Task: estimate the LAK on r2SCAN geometries result for an O atom (of a hydroxyl; neighbours Zn at 2.00 Å (which has 4 O), Ga at 2.17 Å (5 O), In at 2.17 Å (5 O); H at 0.977 Å; 0.98 Å from the defect) at interstitial H (charge -1; as a hydroxyl; nearest metals Zn at 2.3 Å, In at 2.6 Å, In at 2.7 Å, In at 2.8 Å and Ga at 2.9 Å) in InGaZnO₄ (amorphous, low density, 4.75 g/cm³) (remark: such values missed their lab check; a learned potential made the glass; metals trap two of the electrons, and in HSE06 such forms are almost never as stable as charge +1; includes a lasting rearrangement of the glass).
Answer: quadrupole coupling C_Q of ¹⁷O -6.50 MHz and field-gradient asymmetry η 0.23